Calculated properties

GeSb₂Te₄ (R-3m) was studied in GGA-PBEsol, where its density of states within about 0.2 eV of the Fermi level equals 0.323 states/eV per atom.
Within LDA, MoReS₃Se (P3m1) is found to have a density of states within about 0.2 eV of the Fermi level of 0.600 states/eV per atom and a largest spin moment on one atom of 0.000 μB.